Pu(HF2)F3 [C2/c] / r2SCAN+rVV10 shifted to the HSE06 gap / principal refractive index at 589 nm (32° from a): 1.49 / index of refraction at 589 nm for light polarized 11° from the c-axis: 1.54 / refractive index at 589 nm for light polarized along b: 1.62
trigonal KNaNbBr₆ [P3̄1c] / r2SCAN+rVV10 shifted to the HSE06 gap / index of refraction at 589 nm for light polarized perpendicular to the c-axis: 1.87 / refractive index n in the crystallographic c direction at λ = 589 nm: 1.90
orthorhombic VO₂ (vanadium dioxide) [Imm2] / r2SCAN+U shifted to the HSE06 gap / refractive index na at 589 nm: 2.61 / refractive index at 589 nm for light polarized along b: 4.92 / refractive index n in the crystallographic c direction at λ = 589 nm: 5.14; vs lab value: VO2 (P21/c): refractive index = 2.51 (at 630 nm), refractive index = 2.59
ZnTiF6 [R-3] / r2SCAN shifted to the HSE06 gap / index of refraction at 589 nm for light polarized perpendicular to the c-axis: 1.58 / refractive index n in the crystallographic c direction at λ = 589 nm: 1.59
triclinic C₁₆H₁₀F₁₀KNO [P1̄] / r2SCAN+rVV10 shifted to the HSE06 gap / RI at 589 nm (vibration direction 21° from b): 1.51 / principal refractive index at 589 nm (29° from a): 1.67 / index of refraction at 589 nm for light polarized 31° from the c-axis: 1.87
triclinic C₁₆H₂₆Co₂O₄P₂ [P1̄] / r2SCAN+rVV10 shifted to the HSE06 gap / principal refractive index at 589 nm (36° from a): 1.74 / RI at 589 nm (vibration direction 39° from b): 1.82 / index of refraction at 589 nm for light polarized 48° from the c-axis: 1.89
monoclinic Rb₃UNp₂Se₆ [C2/m] / r2SCAN+rVV10 shifted to the HSE06 gap / principal refractive index at 589 nm (15° from a): 2.24 / index of refraction at 589 nm for light polarized 33° from the c-axis: 2.30 / refractive index at 589 nm for light polarized along b: 2.53
La2ScCrSe6 [P21/c] / r2SCAN shifted to the HSE06 gap / principal refractive index at 589 nm (60° from a): 3.22 / refractive index at 589 nm for light polarized along b: 3.28 / index of refraction at 589 nm for light polarized 26° from the c-axis: 3.39
orthorhombic Na₂USe₄ [Cmmm] / r2SCAN shifted to the HSE06 gap + spin-orbit coupling / refractive index na at 589 nm: 2.42 / refractive index at 589 nm for light polarized along b: 2.98 / refractive index n in the crystallographic c direction at λ = 589 nm: 3.42
monoclinic Sr₅NpN₅ [C2] / r2SCAN shifted to the HSE06 gap / RI at 589 nm (vibration direction 3° from b): 2.32 / index of refraction at 589 nm for light polarized 11° from the c-axis: 3.01 / principal refractive index at 589 nm (30° from a): 3.23
monoclinic NaYP₄O₁₂ [P2₁/c] / r2SCAN shifted to the HSE06 gap / refractive index at 589 nm for light polarized along b: 1.60 / refractive index na at 589 nm: 1.60 / refractive index n for 589 nm light polarised normal to (001): 1.63
orthorhombic CaMnO(BO₃) [Pnma] / r2SCAN+U shifted to the HSE06 gap / refractive index na at 589 nm: 1.82 / refractive index at 589 nm for light polarized along b: 1.98 / refractive index n in the crystallographic c direction at λ = 589 nm: 1.95
Rb4CaBr6 [R-3c] / r2SCAN+rVV10 shifted to the HSE06 gap / index of refraction at 589 nm for light polarized perpendicular to the c-axis: 1.69 / refractive index n in the crystallographic c direction at λ = 589 nm: 1.70
Ag2CdSiSe4 [I-42m] / r2SCAN+rVV10 shifted to the HSE06 gap / index of refraction at 589 nm for light polarized perpendicular to the c-axis: 2.78 / refractive index n in the crystallographic c direction at λ = 589 nm: 2.98
tetragonal Ce₂N₂Te [I4/mmm] / r2SCAN shifted to the HSE06 gap / index of refraction at 589 nm for light polarized perpendicular to the c-axis: 3.96 / refractive index n in the crystallographic c direction at λ = 589 nm: 4.11
monoclinic CaAlNbO₅ [C2/c] / r2SCAN shifted to the HSE06 gap / refractive index at 589 nm for light polarized along b: 1.97 / index of refraction for 589 nm light polarized perpendicular to the bc-plane: 2.00 / refractive index n in the crystallographic c direction at λ = 589 nm: 2.02
orthorhombic Na₂CuH₃ [Cmce] / r2SCAN shifted to the HSE06 gap / refractive index na at 589 nm: 2.12 / refractive index at 589 nm for light polarized along b: 2.02 / refractive index n in the crystallographic c direction at λ = 589 nm: 2.11
monoclinic C₁₂H₈N₂O₄Se [C2/c] / r2SCAN+rVV10 shifted to the HSE06 gap / principal refractive index at 589 nm (35° from a): 1.75 / refractive index at 589 nm for light polarized along b: 2.29 / index of refraction at 589 nm for light polarized 45° from the c-axis: 2.81
hexagonal Cs₆PbS₄ [P6₃mc] / r2SCAN+rVV10 shifted to the HSE06 gap / index of refraction at 589 nm for light polarized perpendicular to the c-axis: 2.27 / refractive index n in the crystallographic c direction at λ = 589 nm: 2.18
triclinic C₂₂H₂₂O₄ [P1̄] / r2SCAN+rVV10 shifted to the HSE06 gap / RI at 589 nm (vibration direction 22° from b): 1.55 / principal refractive index at 589 nm (36° from a): 1.85 / index of refraction at 589 nm for light polarized 17° from the c-axis: 2.16
monoclinic CuCrTiS₄ [Cm] / r2SCAN shifted to the HSE06 gap / principal refractive index at 589 nm (28° from a): 2.92 / index of refraction at 589 nm for light polarized 56° from the c-axis: 3.20 / refractive index at 589 nm for light polarized along b: 3.16
rhombohedral Na₄TbY₃S₈ [R3̄m] / r2SCAN shifted to the HSE06 gap / index of refraction at 589 nm for light polarized perpendicular to the c-axis: 2.35 / refractive index n in the crystallographic c direction at λ = 589 nm: 2.22
trigonal Ga₂NpF₆ [P3̄m1] / r2SCAN+rVV10 shifted to the HSE06 gap / index of refraction at 589 nm for light polarized perpendicular to the c-axis: 2.21 / refractive index n in the crystallographic c direction at λ = 589 nm: 2.16
monoclinic PdHfSe₂ [P2₁/c] / r2SCAN+rVV10 shifted to the HSE06 gap / principal refractive index at 589 nm (8° from a): 3.46 / refractive index (589 nm, nearly ⊥ ab plane): 3.90 / refractive index at 589 nm for light polarized along b: 4.28